Within SevenNet-l3i5 (machine-learned potential), HfTiO4 (space group C2/m) (+1.5% biaxial strain in the (001) plane) is found to have a total energy per atom referenced to zero strain of 6.003 meV atom⁻¹ and an avg. in-plane stress (+ = tension) of 4.672 GPa. Within MACE-MPA-0 (machine-learned potential), SrPbZr2O6 (space group I-42m) (+3% biaxial strain in the (001) plane) is found to have a total energy per atom referenced to zero strain of 20.17 meV atom⁻¹ and an avg. in-plane stress (+ = tension) of 7.122 GPa.